| crystal | case | functional | remark | result |
|---|---|---|---|---|
| hydroxylated monoclinic HfO$_{2}$($\bar{1}$11) surface (2.3 terminal OH/nm², 2.3 bridging OH/nm²) | surface Hf atom (bonded to 6 O, and to Br of the adsorbate; 1.6 Å below the adsorbate-free surface's top heavy atom; one of 3 alike) beside intact adsorbed HfBr4, coverage 0.76 per nm² | PBEsol ΔSCF on r2SCAN+rVV10 geometries | its lab check passed, but had no case like this; at best metastable, as a reacted form is lower; a bond of the surface opens; less sure for a transition metal in a compound | hafnium 4f7/2 core-electron binding energy shift (ΔCEBE) from the same level in the substrate 0.12 eV |
| bare Ru(0001) surface | Hf atom (bonded to 12 C) of intact adsorbed HfCp2Me2, coverage 0.99 per nm² | RPBE ΔSCF on r2SCAN+rVV10 geometries | not checked against measurements; at best metastable, as a reacted form is lower; a charge-transfer final state, so the main line may lie higher; less sure for a transition metal in a compound | core-level Hf 4f7/2 binding-energy shift (relative to Hf bonded to 12 C in gaseous HfCp2Me2, after adding the adsorbate-free surface's work function) -0.23 eV |
| (0001) surface of α-quartz (SiO$_{2}$) with 9.7 geminal silanol groups per nm² | Hf atom (in C12H33HfN4; bonded to 4 N, and to O of the surface) of reacted Hf(NEtMe)4 (turned into C12H33HfN4 (with H from the slab, on O)), coverage 0.70 per nm² | HSE06 ΔSCF on r2SCAN+rVV10 geometries | not checked against measurements; other products may be lower; less sure for a transition metal in a compound | hafnium 4f7/2 photoemission binding-energy shift ΔE$_{b}$, referenced to Hf bound to 4 N in tetrakis(ethylmethylamino)hafnium gas 0.51 eV |